Computed values

We ran RPBE//rev-vdW-DF2 on MoOCl4* → MoCl4* + O* on Mo(110) already carrying 5.3 × 10¹⁴ NH/cm² (slab cell with a surface area of 1.12 nm²) (remark: the layer rearranges into a higher form than its reference, and a lower one may exist) and found that its TS energy vs. gas-phase reactant is -3.13 eV and its ΔΔE_TS (covered − clean, each vs. gas phase) is 0.64 eV.

When the formation of HCOO* and H* from HCOOH* on the Ru(0001) slab with EtCp preadsorbed at a surface density of 1.9 nm⁻² (slab cell with a surface area of 1.59 nm²) is calculated with r²SCAN+rVV10//rev-vdW-DF2 (remark: the same calculation in rev-vdW-DF2 missed its lab check on clean surfaces' barriers; any barrier to entering the layer is left out), the TS energy vs. gas-phase reactant is -0.77 eV.